Simulation summary

- Sr3CoRuO6 (C2/c), (110) surface, ending in Sr over O, from the bulk band edges: r²SCAN+U VBM depth below vacuum 2.73 eV
- α-gallia (R-3c, rhombohedral), gallium-site vacancy (V$_{\mathrm{Ga}}$): r²SCAN with HSE06 band edges E$_{ZPL}$ (electron capture, initial charge -2) 2.21 eV, Franck–Condon shift for electron capture at charge -2 1.21 eV, ⟨ħω⟩ (e⁻ capture, initial q = -2) 60 meV, lower bound on the Huang–Rhys factor S for electron capture in charge state -2 20.3, classical energy barrier to non-radiative electron capture by the defect in charge state -2 0.21 eV, peak photon energy emitted if electron capture by the -2 charge state is radiative 1.00 eV
- alpha-cristobalite germanium oxide(101), outermost layer O, subsurface O and Ge: r2SCAN calculated E$_g$,surf 3.24 eV
- Zr$_5$CN$_4$(10-11) (R-3m, rhombohedral), outermost layer N, subsurface Zr and N and, on the other side, outermost layer Zr, subsurface N, C, Zr and Zr: r2SCAN average surface formation energy 2.54 J/m², half the trace of the mean surface stress tensor (tensile positive) 0.4 N/m
- Ti3MoC4 (R-3m), (01-12) surface, ending in half a plane of C over half a plane of Ti, half a plane of C and TiMo: r2SCAN surface formation energy 2.83 J/m²
- V$_3$Si$_{0.5}$Sn$_{0.5}$ (Pm-3n, cubic), random substitutional alloy: r2SCAN E$_{mix}$ 19.5 meV per atom, regular-solution interaction parameter 0.313 eV per shared site, net spin magnetization 0.00 μB/atom, mass per unit volume 6.69 g cm⁻³, relative volume of mixing ΔV$_{mix}$/V$_{Vegard}$ -1.7 %
- ZnBeTe$_2$(102) (I-42d, tetragonal), outermost layer Te, subsurface Zn$_2$Be$_2$Te$_2$, from the bulk band edges: r²SCAN+rVV10 EA 3.09 eV
- LaV3O9 (P21/m), Cr on V's site, site 4f at 0.44 0.57 0.3: r²SCAN with HSE06 band edges 300 K emission peak width (FWHM) for capture of a CBM electron by the +1 charge state 0.63 eV